| crystal | symmetry | system | functional | remark | result |
|---|---|---|---|---|---|
| příbramite (CuSbSe2) | Pnma | interstitial H | r2SCAN+rVV10 with HSE06 band edges | - | transition level above valence band (+1/-1) 0.63 eV; transition level below conduction band (+1/-1) 0.58 eV |
| corundum (Al2O3) | - | zirconium-zinc pair (ZrAl–ZnAl) | r2SCAN meta-GGA | - | transition level above valence band (+2/+1) -0.17 eV; transition level above valence band (+1/0) 0.18 eV; transition level above valence band (0/-1) 5.88 eV |
| ErNaS2 | #166 | magnesium on the sodium site (MgNa) | r2SCAN with HSE06 band edges | further charges may be stable; 4f levels left out | transition level above valence band (+1/0) 3.20 eV; transition level below conduction band (+1/0) 0.05 eV |
| cinnabar-type HgTe | - | lanthanum on the mercury site (LaHg) | HSE06 hybrid DFT | - | transition level above valence band (+1/0) 0.95 eV; transition level below conduction band (+1/0) 0.00 eV |